Calculated properties

Cr1 K1 O8 Se2 (No. 12) was studied in r2SCAN, where its density equals 3.57 g/cm³, its energy above competing phases equals -16 meV/atom and its cohesive energy equals 3.99 eV/atom.
Br3 Sr2 (No. 146) was studied in HSEsol, where its calculated band gap equals 1.4 eV.
CoSiF6 (cobalt hexafluorosilicate) (No. 148) was studied in r2SCAN+U, where its volume equals 11 Å³ per atom.
Cl4 Cs2 Fe1 (No. 62) was studied in r2SCAN+rVV10, where its formation energy equals -1.9 eV per atom.
Within PBE, beta-silver telluride is found to have a density of 8.10 g/cm³, an energy above competing phases of -28 meV/atom, a cohesive energy of 2.55 eV/atom and a states at Fermi level of 0.04 per eV per atom. Experimentally, it has a density of 8.4 g/cm³ (hessite, calculated from X-ray cell) and a cohesive energy of 2.82 eV per atom (heats of formation).
Within PBE, B2 Nb1 Nd1 S1 (No. 156) is found to have a bulk modulus of 155 GPa.
Within r2SCAN, In2 Li2 Mg1 Pd3 (No. 6) is found to have a volume of 16 Å³ per atom.
Within r2SCAN+U, with Eu²⁺ and U = 5 eV, EuCuTeF (P4/nmm) is found to have a position of the lowest empty 4f level by r2SCAN+U of 9.4 eV and a position of the highest filled 4f level by r2SCAN+U of -1.3 eV.